Calculated properties

At the DFT (r2SCAN) level, Ga2SeS2 (Cc) shows an energy above the ground-state hull of 10 meV/atom, an atomisation energy per atom of 3.59 eV per atom and a density of 4.07 g/cm3.

According to DFT (r2SCAN), La2Sc2CBi2 (I4/mmm) has an average on-site plus induced spin moment μ_s per La of 0.28 Bohr magnetons and an average on-site plus induced spin moment μ_s per Sc of 0.31 Bohr magnetons.

According to r²SCAN+rVV10, AuAg3Sr2Sb4 (P-4m2) has a σ_abs/V for a small spherical nanoparticle in water at λ = 400–700 nm of 14 μm²/μm³ and a σ_abs/V for a small spherical nanoparticle in water at λ = 700–1350 nm of 9.4 μm²/μm³.

At the r²SCAN+rVV10 level, C7H10N2O2 (P-1) shows a heat of formation of -0.31 eV per atom.

At the DFT (r2SCAN) level, AlMo5V6 (Immm) shows a principal component of the electric field gradient at the aluminum site of 0.35 ×10²¹ V/m², a (V_xx − V_yy)/V_zz at the Al site of 0.13, a size of the Al NMR quadrupolar coupling C_Q of 1.23 MHz and a highest-frequency Al NQR line of 0.368 MHz.

At the DFT (r2SCAN) level, CuIr4Rh5 (P4/mmm) shows an avg. Im ε_inter for λ from 800 to 2500 nm of 87.

At the DFT (r2SCAN) level, Mn2TeSe2 (Immm) shows a Bader partial charge averaged over Mn sites of 1.11 e, a Bader partial charge averaged over Te sites of -0.59 e and a Bader partial charge averaged over Se sites of -0.82 e.

According to DFT (r2SCAN), Al12CuSc4 (Im-3m) has a principal component of the electric field gradient at the scandium site of 2.38 ×10²¹ V/m², a (V_xx − V_yy)/V_zz at the Sc site of 0.00, a size of the Sc NMR quadrupolar coupling C_Q of 12.7 MHz, a highest-frequency Sc NQR line of 2.71 MHz and a principal component of the electric field gradient at the copper site of 0.00 ×10²¹ V/m².

At the r²SCAN+SOC level, PaSBr3 (C2/m) shows a spin splitting of the valence band of 0.00 meV, a VB spin-splitting coefficient α of 0.00 eV Å, a spin-orbit-induced spin splitting in the conduction band of 0.00 meV and a linear spin-splitting coefficient of the conduction band of 0.00 eV Å.

At the r²SCAN+U level, cobalt(II) hexafluorosilicate (CoSiF6) (R-3) shows an average on-site plus induced spin moment μ_s per Co of 3 Bohr magnetons.

According to r²SCAN+U, rock-salt cerium monoxide has a real part of the relative permittivity at 633 nm of -5.2 and an ε″(633 nm) of 6.1.

According to DFT (r2SCAN), AuNiLa (C2/m) has an incompressibility of 87 GPa.

According to r²SCAN+rVV10 shifted to the HSE06 gap, C16H20O3 (P-1) has a calculated offset of the absorption onset above the band gap of 0.10 eV, an E_onset (direct absorption, α = 10/μm) of 2.96 eV, a direct absorption coefficient at 589 nm of 0.00 per μm and an ideal solar cell efficiency for a 0.5 μm thick absorber with direct absorption only of 4.9 %.

At the DFT (r2SCAN) level, NaLi3MnH6 (R-3m) shows a largest local spin moment inside an integration sphere of 0.76 Bohr magnetons.

According to r²SCAN shifted to the HSE06 gap, Ba6ZnRu2O12 (C2/m) has a n_∞ of 2.26, an electronic dielectric constant of 5.11, an optical constant n at 589 nm of 2.42, a static electronic birefringence of 0.068, a birefringence at a wavelength of 589 nm of 0.142 and a ν_d of 7.3.

At the DFT (r2SCAN) level, Au2TiAl (P4/mmm) shows an absorptive part of the interband relative permittivity at 0.5 eV of 29, an absorptive part of the interband relative permittivity at 0.75 eV of 29, an absorptive part of the interband relative permittivity at 1 eV of 20, an absorptive part of the interband relative permittivity at 1.25 eV of 18, an absorptive part of the interband relative permittivity at 1.5 eV of 18 and an absorptive part of the interband relative permittivity at 2 eV of 19.